Calculated properties

Task: estimate the HSE06 result for O on C's site next to Sc on Si's site in 4H-SiC (space group P63mc) (in its lowest form at each charge) (remark: not checked against measurements).
Answer: lowest principal value of the force dipole tensor at defect charge q = 0 (positive when it dilates the crystal) 7.7 eV, intermediate principal elastic dipole component, charge 0 (sign convention: positive = expansive) 10.6 eV and elastic dipole tensor, max. principal value (q = 0, > 0 for expansion) 24.4 eV

Q: What does DD-r²SCAN give for a Cl(O)-Zn(Ga) pair in beta-Ga2O3 (most favourable atomic arrangement for each defect charge) (remark: the supercell may bias an open shell's anisotropy; not checked against measurements)?
A: The lowest eigenvalue of the elastic dipole tensor in charge state +1, with the Fermi level at the VBM (positive for lattice expansion) is 15.0 eV, the intermediate principal value of the elastic dipole tensor (positive = expansive) for charge state +1, Fermi level at the VBM is 15.8 eV and the most positive principal value of the elastic dipole tensor for charge state +1, Fermi level pinned at the VBM (positive for an expansive defect) is 16.8 eV.

Q: What does r2SCAN give for a Zn(Si)-Zn(Si) pair in Si (most favourable atomic arrangement for each defect charge)?
A: The lowest eigenvalue of the elastic dipole tensor in charge state -2, with the Fermi level at the VBM (positive for lattice expansion) is -5.8 eV, the intermediate principal value of the elastic dipole tensor (positive = expansive) for charge state -2, Fermi level at the VBM is 7.7 eV and the most positive principal value of the elastic dipole tensor for charge state -2, Fermi level pinned at the VBM (positive for an expansive defect) is 7.7 eV.

Task: estimate the HSE06 result for As on N's site next to Cd on Ga's site in wurtzite GaN (space group P63mc) (in its lowest form at each charge) (remark: not checked against measurements).
Answer: lowest principal value of the force dipole tensor at defect charge q = 0 (positive when it dilates the crystal) 22.5 eV, intermediate principal elastic dipole component, charge 0 (sign convention: positive = expansive) 32.4 eV and elastic dipole tensor, max. principal value (q = 0, > 0 for expansion) 33.4 eV

Task: estimate the HSE06 result for a Mg(Hf)-W(Hf) pair in baddeleyite-type HfO2 (most favourable atomic arrangement for each defect charge) (remark: the supercell may bias an open shell's anisotropy; not checked against measurements).
Answer: lowest eigenvalue of the elastic dipole tensor in charge state -1, with the Fermi level at the VBM (positive for lattice expansion) -9.8 eV, intermediate principal value of the elastic dipole tensor (positive = expansive) for charge state -1, Fermi level at the VBM -6.2 eV and most positive principal value of the elastic dipole tensor for charge state -1, Fermi level pinned at the VBM (positive for an expansive defect) -3.4 eV

Q: What does HSE06 give for a Be(C)-O(C) pair in cubic diamond (C) (most favourable atomic arrangement for each defect charge)?
A: The lowest eigenvalue of the elastic dipole tensor in charge state -1, with the Fermi level at the VBM (positive for lattice expansion) is 6.3 eV, the intermediate principal value of the elastic dipole tensor (positive = expansive) for charge state -1, Fermi level at the VBM is 9.4 eV and the most positive principal value of the elastic dipole tensor for charge state -1, Fermi level pinned at the VBM (positive for an expansive defect) is 32.9 eV.

Task: estimate the DD-r²SCAN result for an As(Ga)-Cu(Ga) pair in GaAs (most favourable atomic arrangement for each defect charge).
Answer: lowest eigenvalue of the elastic dipole tensor in charge state +1, with the Fermi level at the VBM (positive for lattice expansion) -4.6 eV, intermediate principal value of the elastic dipole tensor (positive = expansive) for charge state +1, Fermi level at the VBM 1.3 eV and most positive principal value of the elastic dipole tensor for charge state +1, Fermi level pinned at the VBM (positive for an expansive defect) 2.0 eV

Q: What does HSE06 give for Co(i) in monoclinic ZrO2 (space group P21/c) (in the lowest-energy configuration along its migration path) (remark: a rival form or path lies close; the supercell may bias an open shell's anisotropy; not checked against measurements)?
A: The lowest eigenvalue of the elastic dipole tensor in charge state +2, with the Fermi level at the VBM (positive for lattice expansion) is 1.0 eV, the intermediate principal value of the elastic dipole tensor (positive = expansive) for charge state +2, Fermi level at the VBM is 8.0 eV and the most positive principal value of the elastic dipole tensor for charge state +2, Fermi level pinned at the VBM (positive for an expansive defect) is 12.5 eV.

Q: What does r2SCAN give for a Ca(Y)-V(O) pair in C-type Y2O3 (most favourable atomic arrangement for each defect charge) (remark: not checked against measurements)?
A: The lowest eigenvalue of the elastic dipole tensor in charge state +1, with the Fermi level at the VBM (positive for lattice expansion) is 1.6 eV, the intermediate principal value of the elastic dipole tensor (positive = expansive) for charge state +1, Fermi level at the VBM is 3.0 eV and the most positive principal value of the elastic dipole tensor for charge state +1, Fermi level pinned at the VBM (positive for an expansive defect) is 4.9 eV.

Q: What does DD-r²SCAN give for a C(O)-Y(Hf) pair in ordered Hf0.5Zr0.5O2 (space group Pc) (chemically ordered alloy, most stable configuration at every charge state) (remark: the pair may not be bound; the supercell may bias an open shell's anisotropy; not checked against measurements)?
A: The lowest eigenvalue of the elastic dipole tensor in charge state -2, with the Fermi level at the VBM (positive for lattice expansion) is 14.1 eV, the intermediate principal value of the elastic dipole tensor (positive = expansive) for charge state -2, Fermi level at the VBM is 21.1 eV and the most positive principal value of the elastic dipole tensor for charge state -2, Fermi level pinned at the VBM (positive for an expansive defect) is 24.8 eV.

Task: estimate the HSE06 result for a Ga(Al)-V(O) pair in θ-Al2O3 (space group C2/m) (most favourable atomic arrangement for each defect charge) (remark: not checked against measurements).
Answer: lowest eigenvalue of the elastic dipole tensor in charge state -2, with the Fermi level at the VBM (positive for lattice expansion) 10.0 eV, intermediate principal value of the elastic dipole tensor (positive = expansive) for charge state -2, Fermi level at the VBM 10.1 eV and most positive principal value of the elastic dipole tensor for charge state -2, Fermi level pinned at the VBM (positive for an expansive defect) 17.6 eV

Q: What does DD-r²SCAN give for an As(Si)-S(O) pair in alpha-quartz SiO2 (most favourable atomic arrangement for each defect charge) (remark: not checked against measurements)?
A: The lowest eigenvalue of the elastic dipole tensor in charge state +1, with the Fermi level at the VBM (positive for lattice expansion) is -0.5 eV, the intermediate principal value of the elastic dipole tensor (positive = expansive) for charge state +1, Fermi level at the VBM is 2.1 eV and the most positive principal value of the elastic dipole tensor for charge state +1, Fermi level pinned at the VBM (positive for an expansive defect) is 8.7 eV.